Computed values

We ran HISS on S substituting for O near the interface of amorphous SiO2 on single-layer MoS2 (site in the amorphous SiO2 film, 7.0 Å off interface 2, CN = 2 (Si)) (remark: one site in one model; shallow levels aren't counted) and found that its stable charge state across the band gap of monolayer MoS2 is 0.00 e.